crystal, case, method, remark, critical defect density n_c for a 10% loss of lattice thermal conductivity (LTC) at room temperature [per cm³], critical defect density n_c for a 50% loss of lattice thermal conductivity (LTC) at room temperature [per cm³]
3C-carborundum, "In replacing Si (In(Si)), charge state -1, free-carrier scattering neglected", HSE06 (partly with r2SCAN force constants) + T-matrix and Boltzmann transport, "the same calculation in r2SCAN missed its lab check on dopants that give free carriers; the defect's scattering is probably a little low; may not be converged in the phonon mesh; from a small supercell, whose images affect the defect strongly", 1.6e+18, 5.2e+19